| Crystal | Symmetry | Method | Volume per atom [Å³ per atom] |
|---|---|---|---|
| Na2Cd3Te4 | P-43m | rSCAN | 34.6 |
| SiGe3O8 | C2 | DFT-PBE | 15.5 |